At the r2SCAN+U level, NiThF6 (space group #225) shows a sizes of spin moments (with spin-orbit coupling, Ni) of 1.76 μB.
According to r2SCAN, BiCuIrO5 (space group #9) has a sizes of spin moments (with spin-orbit coupling, Cu) of 0.47 μB and a sizes of spin moments (with spin-orbit coupling, Ir) of 0.28 μB.
At the r2SCAN+rVV10 level, RbCrSnTe3 (space group #11) shows a sizes of spin moments (with spin-orbit coupling, Cr) of 3.22 μB and a net spin moment (with spin-orbit coupling) of 3.01 μB per formula unit.
At the r2SCAN level, CoIrGa2 (space group #123) shows a sizes of spin moments (with spin-orbit coupling, Co) of 1.27 μB.
At the r2SCAN+U level, CsLiPuBr5 (space group #15) shows a sizes of spin moments (with spin-orbit coupling, Pu) of 4.66 μB and a net spin moment (with spin-orbit coupling) of 4.86 μB per formula unit.
At the r2SCAN level, NaAmMo2O8 (space group #82) shows a sizes of spin moments (with spin-orbit coupling, Am) of 5.32 μB and a net spin moment (with spin-orbit coupling) of 5.84 μB per formula unit.
At the r2SCAN level, NaAm3Ti2Sb2O14 (space group #12) shows a sizes of spin moments (with spin-orbit coupling, Am) of 5.13 μB and a net spin moment (with spin-orbit coupling) of 17.51 μB per formula unit.
At the r2SCAN+rVV10 level, Li3CmI6 (space group #5) shows a sizes of spin moments (with spin-orbit coupling, Cm) of 6.66 μB and a net spin moment (with spin-orbit coupling) of 6.84 μB per formula unit.
According to r2SCAN+U, Bi2FeGaO6 (space group #8) has a sizes of spin moments (with spin-orbit coupling, Fe) of 3.76 μB.
According to r2SCAN, YbYV2O8 (space group #119) has a sizes of spin moments (with spin-orbit coupling, Yb) of 0.88 μB.
According to r2SCAN, Gd2Pt3InGa4 (space group #36) has a sizes of spin moments (with spin-orbit coupling, Gd) of 7.05 μB.
At the r2SCAN+rVV10 level, Cs2CeThSe4 (space group P2/m) shows a sizes of spin moments (with spin-orbit coupling, Ce) of 1.11 μB.
At the r2SCAN+U level, Mn2InPaO6 (space group #146) shows a sizes of spin moments (with spin-orbit coupling, Mn) of 4.15 μB.
At the r2SCAN+U level, K2GaNpCl6 (space group R3) shows a sizes of spin moments (with spin-orbit coupling, Np) of 3.57 μB and a net spin moment (with spin-orbit coupling) of 3.88 μB per formula unit.
According to r2SCAN+rVV10, Rb2NpBr4Cl2 (space group #12) has a sizes of spin moments (with spin-orbit coupling, Np) of 2.72 μB and a net spin moment (with spin-orbit coupling) of 2.88 μB per formula unit.
According to r2SCAN+rVV10, TlMnPuS3 (space group P21/m) has a sizes of spin moments (with spin-orbit coupling, Mn) of 3.94 μB and a sizes of spin moments (with spin-orbit coupling, Pu) of 4.46 μB.
At the r2SCAN+rVV10 level, Rb2PaAt6 (space group #225) shows a sizes of spin moments (with spin-orbit coupling, Pa) of 1.00 μB.
According to r2SCAN, Na2CuIrF7 (space group #74) has a sizes of spin moments (with spin-orbit coupling, Cu) of 0.71 μB.
According to r2SCAN+rVV10, LuCoI (space group P-3m1) has a sizes of spin moments (with spin-orbit coupling, Co) of 1.58 μB and a net spin moment (with spin-orbit coupling) of 1.12 μB per formula unit.
At the r2SCAN level, Mn3PaSe6 (space group #146) shows a sizes of spin moments (with spin-orbit coupling, Mn) of 4.26 μB, a sizes of spin moments (with spin-orbit coupling, Pa) of 0.37 μB and a net spin moment (with spin-orbit coupling) of 13.98 μB per formula unit.
At the r2SCAN level, Gd2SnH2 (space group #139) shows a sizes of spin moments (with spin-orbit coupling, Gd) of 6.90 μB.
According to r2SCAN, Sc5IrPt4 (space group P4/mmm) has a sizes of spin moments (with spin-orbit coupling, Ir) of 0.18 μB and a net spin moment (with spin-orbit coupling) of 0.15 μB per formula unit.
At the r2SCAN level, FeSn2 (iron distannide) (space group #225) shows a sizes of spin moments (with spin-orbit coupling, Fe) of 2.65 μB.
At the r2SCAN level, WNi4Ru (space group #216) shows a sizes of spin moments (with spin-orbit coupling, Ni) of 0.44 μB, a sizes of spin moments (with spin-orbit coupling, Ru) of 0.52 μB and a net spin moment (with spin-orbit coupling) of 1.96 μB per formula unit.